DFT results

At the HISS level, defect complex of an oxygen vacancy and an added hydrogen atom near the a-SiO₂/a-InGaZnO₄ heterointerface (model 2) (6.6 Å from interface 1 on the amorphous InGaZnO₄ side) (remark: one site in one model; shallow levels aren't counted; the passivant doesn't stay bonded at the defect; includes a wider rearrangement of the stack; its depth differs with its charge) shows a stable charge state across the a-InGaZnO₄ band gap of 3 e.